First-principles data

Compound & Symmetry & Case & Theory & Remark & Result \\
\hline
Ag2 Au1 Sn3 & P6_3/mmc & - & SevenNet-0 (machine-learned potential) & - & C11 71.60 GPa; C12 72.92 GPa; C13 61.75 GPa; C33 107.7 GPa; C44 16.78 GPa \\
Ge4 Mg1 Sr4 Zn3 & C2/c & - & PET-OMat-S (machine-learned potential) & - & K0 38 GPa \\
Co5 Mo1 Ta1 W1 & Amm2 & - & r²SCAN & doubtful & formation energy 0.12 eV per atom \\
As3 Na1 Zn4 & R-3m & +1.6% axial strain along [11-20] at fixed cross-section & PET-OMat-S (machine-learned potential) & - & elastic strain energy 1.457 meV/atom; uniaxial stress (+ tensile, − compressive) 1.367 GPa \\